First-principles data

GeSSe in P-3m1, neutral Se vacancy, 54-atom cell, from the pure elements
functional: r2SCAN
remark: doubtful: it includes the strain energy of another functional's geometry
formation energy: 0.40 eV

2H-MoSSe in P63mc, neutral Mo-on-S antisite, 24-atom cell, from the pure elements
functional: rev-vdW-DF2
formation energy: 5.47 eV

Cs4HfZrI12 in #166, neutral Cs vacancy (site 1 of 2), 36-atom cell, μi = μi(pure element)
functional: PET-OMat-S (machine-learned potential)
formation energy: 3.52 eV

HfSn3O8 in P2/m, neutral Li interstitial, 24-atom cell, from the pure elements
functional: MACE-MPA-0 (machine-learned potential)
formation energy: -1.40 eV